DFT results

According to r2SCAN, iron oxyfluoride (space group Pmn2_1) (-3.6% biaxial strain in the (001) plane, other dimensions held) (remark: doubtful) has an energy relative to the unstrained cell of 33.96 meV/atom.
According to r2SCAN, ordered Mg0.5Zn0.5O (space group P3m1) (+1% biaxial strain in the (0001) plane) has an energy relative to the unstrained cell of 1.477 meV/atom and a mean in-plane stress, positive in tension of 1.973 GPa.
At the SevenNet-l3i5 (machine-learned potential) level, Ba3 Hf1 O9 Ti2 (space group P4/mmm) (+4.5% shear strain between [100] and [001]) shows an energy relative to the unstrained cell of 2.526 meV/atom and a shear stress of 4.461 GPa.
At the PBE level, rock salt lanthanum arsenide (-2.4% biaxial strain in the (001) plane) shows an energy relative to the unstrained cell of 19.58 meV/atom and a mean in-plane stress, positive in tension of -4.642 GPa.